Simulation summary

compound & system & method & remark & result \\
\hline
the reaction cyclo[CH2CH2CH2CH2CHCH]* → cyclo[CH2CH2CH2CHCHCH]* + H* on Ir(100) & - & harmonic transition-state theory on r²SCAN+rVV10//rev-vdW-DF2 & the same calculation in rev-vdW-DF2 missed its lab check on barriers & log10 of the forward rate constant in s⁻¹ (200 °C) 11.4; log10 of the forward rate constant in s⁻¹ (300 °C) 11.6; log10 of the forward rate constant in s⁻¹ (400 °C) 11.8; log10 of the backward rate constant in s⁻¹ (300 °C, per site at unit coverages) 4.9; log10 of the reaction probability per collision from the gas (300 °C) 0.0 \\
reaction MoCp(CO)2(NO)* → Mo(cyclo[CCHCHCHCH])(CO)2(NO)* + H* on Mo(110) precovered with 9.1 NH per nm² & 1.75 nm² cell & harmonic transition-state theory on r²SCAN+rVV10//rev-vdW-DF2 & the same calculation in rev-vdW-DF2 missed its lab check on clean surfaces' barriers; the layer has a lower arrangement that the search missed; the barrier may be too high, as the path starts above the reactants' lowest state; may be too fast, as any rise to the separated fragments isn't counted & log10 of the forward rate constant in s⁻¹ (200 °C) -9.6; log10 of the forward rate constant in s⁻¹ (300 °C) -5.6; log10 of the forward rate constant in s⁻¹ (400 °C) -2.7; log10 of the reaction probability per collision from the gas (300 °C, if the layer doesn't block it) 0.0 \\
the reaction Ru(C2H5)Cp(CO)2* → RuCp(CO)2* + C2H5* on Ru(10-15) precovered with 8.9 NH per nm² & 1.69 nm² cell & harmonic transition-state theory on optB88-vdW//rev-vdW-DF2 & the same calculation in rev-vdW-DF2 missed its lab check on clean surfaces' barriers; may be too fast, as any rise to the separated fragments isn't counted & log10 of the forward rate constant in s⁻¹ (200 °C) -4.3; log10 of the forward rate constant in s⁻¹ (300 °C) -1.3; log10 of the forward rate constant in s⁻¹ (400 °C) 0.8; log10 of the reaction probability per collision from the gas (300 °C, if the layer doesn't block it) -7.9 \\
SiCl2N(C(CH3)(NCH3))(CH3)(ads) → SiClN(C(CH3)(NCH3))(CH3)(ads) + Cl(ads) on NiSi(010) with Ni/Si termination (axes b < a < c) & - & harmonic transition-state theory on RPBE//rev-vdW-DF2 & - & log10 of the forward rate constant in s⁻¹ (200 °C) 11.0; log10 of the forward rate constant in s⁻¹ (300 °C) 11.3; log10 of the forward rate constant in s⁻¹ (400 °C) 11.5; log10 of the backward rate constant in s⁻¹ (300 °C, per site at unit coverages) 6.6 \\